Q: What does rev-vdW-DF2 give for NH$_{2}$N(ads) → NHN(ads) + H(ads) on the Rh(100) surface?
A: The length of the breaking N-H bond in the transition state is 1.38 Å, the absolute value of the transition-state imaginary frequency, frozen slab is 1099 cm-1, the net adsorbate charge at the transition state from Bader analysis is -0.49 e and the zero-point energy correction to the forward activation energy is -0.13 eV.